Calculated properties

We ran DFT (r2SCAN) on Al2GaB2Sb5 in R3m (R3m order with 30% unlike pairs) and found that its energy relative to the R3m ordering with 20% unlike pairs is 2.856 meV atom⁻¹.
We ran DFT (LDA) on Mo2HfSe2Te4 in P3m1 (on the lattice of TiMo2Se2Te4) and found that its calculated band gap is 0.00 eV.
When SnGeS2Se2 in Cm (+2% biaxial strain in the (100) plane) is calculated with PET-MAD-S 1.6+D3(BJ) (machine-learned potential), the V/N is 23.3 A^3/atom.
When CoVBaP2 in I-4m2 is calculated with MACE-MPA-0 (machine-learned potential), the ΔE_f is -0.84 eV/atom.
We ran HSE06+D3 on C2Cl4N3P in Cmcm (-1.5% biaxial strain in the (010) plane) and found that its calculated band gap is 4.95 eV.
We ran HSE06+D3(BJ) on C2H7N3Se2 in P-1 and found that its calculated lowest direct bandgap is 1.970 eV.
We ran DFT (r2SCAN) on Sr2OTe in P4/nmm (at 6 GPa) and found that its photon energy at which the absorption coefficient reaches 10 μm⁻¹ is 3.395 eV, its R(589 nm) is 17.49 %, its refractive index at a wavelength of 589 nm is 2.438, its 589 nm extinction coefficient is 0.001, its refractive index at a wavelength of 193 nm is 2.175 and its 193 nm extinction coefficient is 1.773.
When a free-standing 2D crystal of ordered MoS1.5Te0.5 is calculated with hybrid DFT (HSE06), the calculated band gap is 2.02 eV.
When SnCuLiMgSTe3 in P1 is calculated with SevenNet-0 (machine-learned potential), the ΔE_f is -0.58 eV/atom.
We ran r2SCAN+rVV10 on V2NbSe4Te2 in P-6m2 and found that its N(E) within ~0.2 eV of E_F is 0.358 states/eV per atom, its spin polarisation of the electronic states near the Fermi level is 33.46 % and its maximum site-projected spin moment is 1.228 μB.
When Cd3Zn3Se5Te in C2/m is calculated with PET-MAD-S 1.6 (machine-learned potential) (remark: without LO-TO splitting), the highest optical phonon frequency at Γ is 194 cm^-1.
When TlSbF6 in R-3 is calculated with DFT (r2SCAN), the electron effective mass m* is 1.00 m₀.